DFT results

Ti2Ge3Si (Pmma) by DFT-r2SCAN → C_abs/V of a small sphere in water (400–700 nm) 8.4 μm²/μm³, C_abs/V of a small sphere in water (700–1350 nm) 3.7 μm²/μm³
Y4AsTe3 (I4/mmm) by r2SCAN+rVV10 → C_abs/V of a small sphere in water (400–700 nm) 14 μm²/μm³, C_abs/V of a small sphere in water (700–1350 nm) 24 μm²/μm³
La₅P₄S (#139) by r2SCAN+rVV10 → C_abs/V of a small sphere in water (400–700 nm) 11 μm²/μm³, C_abs/V of a small sphere in water (700–1350 nm) 4.7 μm²/μm³
BaPdZnAl (R3m) by DFT-r2SCAN → C_abs/V of a small sphere in water (400–700 nm) 36 μm²/μm³, C_abs/V of a small sphere in water (700–1350 nm) 6.0 μm²/μm³
V₂RuIr₅ (#55) by DFT-r2SCAN → C_abs/V of a small sphere in water (400–700 nm) 5.9 μm²/μm³, C_abs/V of a small sphere in water (700–1350 nm) 2.2 μm²/μm³
NiIr₄ (#166) by DFT-r2SCAN → C_abs/V of a small sphere in water (400–700 nm) 7.9 μm²/μm³, C_abs/V of a small sphere in water (700–1350 nm) 1.8 μm²/μm³
NdTe (Fm-3m) by r2SCAN+rVV10 → C_abs/V of a small sphere in water (400–700 nm) 26 μm²/μm³, C_abs/V of a small sphere in water (700–1350 nm) 19 μm²/μm³
Y₂Au (#62) by DFT-r2SCAN → C_abs/V of a small sphere in water (400–700 nm) 21 μm²/μm³, C_abs/V of a small sphere in water (700–1350 nm) 5.8 μm²/μm³
La₂Ir₄SnSi₃ (#115) by DFT-r2SCAN → C_abs/V of a small sphere in water (400–700 nm) 17 μm²/μm³, C_abs/V of a small sphere in water (700–1350 nm) 5.4 μm²/μm³
Sr₃LaPd₄ (#123) by DFT-r2SCAN → C_abs/V of a small sphere in water (400–700 nm) 27 μm²/μm³, C_abs/V of a small sphere in water (700–1350 nm) 5.6 μm²/μm³
Ta₆AlSn (#200) by DFT-r2SCAN → C_abs/V of a small sphere in water (400–700 nm) 12 μm²/μm³, C_abs/V of a small sphere in water (700–1350 nm) 4.9 μm²/μm³
Zr₄CuInC₂ (#187) by DFT-r2SCAN → C_abs/V of a small sphere in water (400–700 nm) 14 μm²/μm³, C_abs/V of a small sphere in water (700–1350 nm) 6.6 μm²/μm³
Y₂IrAs (#38) by DFT-r2SCAN → C_abs/V of a small sphere in water (400–700 nm) 12 μm²/μm³, C_abs/V of a small sphere in water (700–1350 nm) 5.9 μm²/μm³
Ca₂PdAl₃ (#194) by DFT-r2SCAN → C_abs/V of a small sphere in water (400–700 nm) 19 μm²/μm³, C_abs/V of a small sphere in water (700–1350 nm) 5.5 μm²/μm³
TiVRuSn (#216) by DFT-r2SCAN → C_abs/V of a small sphere in water (400–700 nm) 5.7 μm²/μm³, C_abs/V of a small sphere in water (700–1350 nm) 0.58 μm²/μm³
NbNi₉Si₂ (#123) by DFT-r2SCAN → C_abs/V of a small sphere in water (400–700 nm) 12 μm²/μm³, C_abs/V of a small sphere in water (700–1350 nm) 2.7 μm²/μm³